Formula; Symmetry; Case; Method; Remark; Result
alpha-AgVO3; C2/c; (001) surface, 10.6 Å film; r2SCAN meta-GGA; -; surface energy σ 0.49 J/m²
B₄P₂AsSb; Pmm2; -; r2SCAN meta-GGA; -; "lattice parameter a 3.370 angstrom; unit-cell parameter b 6.744 angstrom; unit-cell edge length c 4.794 angstrom"
NbPt₃; I4/mmm; -; HSE06 hybrid DFT; -; "C33 400.5 GPa; C44 152.9 GPa; ν_H 0.313"
Mn₂Fe₂Co₂GaAl; P4̄m2; neutral Mn-site vacancy (V_Mn) (site 2 of 2), 32-atom cell, μ_i = μ_i(pure element); MACE-MPA-0 (machine-learned potential); -; defect formation enthalpy ΔH_f 2.25 eV
YAgSe₂(001); P4̄2₁m; d_slab = 12.8 Å; HSEsol; -; calculated VBM–CBM gap 2.34 eV
Ti₃Ta₂NbRu₆; I4/mmm; neutral Nb-on-Ti antisite (Nb_Ti) (site 1 of 2), 24-atom cell, μ_i = μ_i(pure element); PET-OMat-S (machine-learned potential); -; defect formation enthalpy ΔH_f 1.32 eV
orthorhombic platinum silicide; -; W on the Pt site (W_Pt), 1-in-16 replacement; r2SCAN+SOC; -; D(E) averaged from about 0.4 eV below to about 0.4 eV above E_F 0.240 states/eV per atom
Ti3Mo3Al2; R32; -; DFT-LDA; -; D(E) averaged from about 0.4 eV below to about 0.4 eV above E_F 1.103 states/eV per atom
Fe₄CoSi; -; (101) slab, thickness: approx. 11 Å, indexing: ordered cell, substitution: Mn for outermost Fe; PBEsol+DMFT; -; "maximum dynamically screened moment of a d shell in the paramagnetic state 3.851 μ_B; highest instantaneous on-site magnetic moment of the d electrons 3.947 μ_B"
Zr₄CSb₂As; -; (112̄0) slab, ≈7 Å thick, Sb → P substitution at the outermost Sb sites; HSE03; -; calculated VBM–CBM gap 0.00 eV
Sc₃ZrO₆; P2₁/m; neutral O-site vacancy (V_O) (site 2 of 6), 40-atom supercell; HSE06 hybrid DFT; doubtful: the k-points may have missed a band edge, or a crossing of bands; D(E) averaged from about 0.4 eV below to about 0.4 eV above E_F 0.053 states/eV per atom
Zr₂NiS₄(010); Cm; d_slab = 9.1 Å; DFT-LDA; -; E_vac − E_CBM 4.52 eV
CoPd; -; (0001) slab, ≈8-Å-thick layer, film plane {111} in the underlying cubic frame, outermost Pd exchanged for Ag; DFT-LDA; -; work function Φ 4.99 eV
La₂NSeF(110); C2/m; d_slab = 15.1 Å; HISS; -; E_vac − E_CBM 1.82 eV
Sr₄Ti₄O₁₁; Pmm2; -; r2SCAN meta-GGA; -; "D(E) averaged from about 0.4 eV below to about 0.4 eV above E_F 0.242 states/eV per atom; spin polarisation of the electronic states near the Fermi level 27.09 %; maximum spin magnetic moment on a single atom 0.263 μ_B"
ScCo2Zn; Cmcm; -; r2SCAN meta-GGA; doubtful: it relaxed to a cell whose proportions differ from the given one's by over 8%; "D(E) averaged from about 0.4 eV below to about 0.4 eV above E_F 0.665 states/eV per atom; spin polarisation of the electronic states near the Fermi level -35.55 %; G_Hill 27.10 GPa; Young's modulus (Voigt–Reuss–Hill average) 75.01 GPa; maximum spin magnetic moment on a single atom 1.423 μ_B; ν_H 0.384"